According to r2SCANh, tetragonal Br1 La1 O2 Pb1 (space group I4mm, tetragonal) ((001) in-plane biaxial strain of -1%) has a calculated minimum direct band gap of 4.366 eV.
According to PET-MAD-S 1.6 (machine-learned potential), Sc4InAl3N8 (space group R3m) has a polycrystalline shear modulus in the Voigt-Reuss-Hill approximation of 157.4 GPa, an E_VRH of 382.0 GPa, an elastic tensor component C11 of 443.5 GPa, an elastic tensor component C12 of 132.3 GPa, an elastic tensor component C13 of 87.42 GPa and an elastic tensor component C33 of 499.8 GPa.
According to DFT (LDA), tetragonal ordered In0.25Ga0.25Al0.5Sb (space group P-4m2, tetragonal) (remark: doubtful: the gap is so narrow that the bands may be inverted) has an electron effective mass m* of 0.02 m_e.
According to SCAN, orthorhombic Ti3Al (trititanium aluminide) (space group Fmmm, orthorhombic) has a DOS near E_F (about ±0.4 eV) of 1.018 states/eV per atom.